Simulation summary

According to rev-vdW-DF2, dissociation of adsorbed CH₃CCH into CH₃CC* and H* on Si-terminated NiSi₂(111) (remark: this method missed its lab check) has an activation energy from the adsorbed reactant of 1.43 eV and a transition-state energy relative to the gas-phase reactant of -0.37 eV.